Simulation summary

compound	space group	functional	theoretical band gap [eV]
CsBeSbSe3	P21/c	r²SCAN+rVV10	2.38
orthorhombic Sr<sub>3</sub>CeS<sub>7</sub>	#44	HSE06	1.97
Na2SrCl4	Cmcm	DD-r²SCANH with spin-orbit coupling	8.47
ScGaO3	C2/m	r²SCAN0	6.60
benitoite-type BaTiSi<sub>3</sub>O<sub>9</sub>	-	HSE06	5.08
orthorhombic Sr<sub>2</sub>PO<sub>3</sub>N	#62	HSE06	5.32
BaPd2In2	P4/nmm	r²SCAN+rVV10	0.00
hexagonal Mo<sub>9</sub>Se<sub>11</sub>	#176	r2SCAN	0.00
tetragonal Ga<sub>4</sub>GeSb<sub>2</sub>Te	#121	G0W0 with spin-orbit coupling	0.61
gittinsite (CaZrSi<sub>2</sub>O<sub>7</sub>)	-	DD-r²SCANH with spin-orbit coupling	8.36
triclinic AuI<sub>2</sub>	#2	HSE06	0.49
MgCdTe2	I-42d	HSE06	2.45
rhombohedral SrSn<sub>3</sub>S<sub>4</sub>	#166	HSE06	0.61
K4CdAs2	R-3m	HSE06+D3	1.36
orthorhombic Sc<sub>5</sub>Ga<sub>2</sub>Bi<sub>2</sub>	#64	r²SCAN+rVV10	0.00
Li2TiV2O6	C2/m	r²SCANh	1.91